Simulation summary

HSE run on B19 TiAu (space group Pmma), -3% biaxial strain in the (100) plane, other dimensions held finished: calculated Eg = 0.00 eV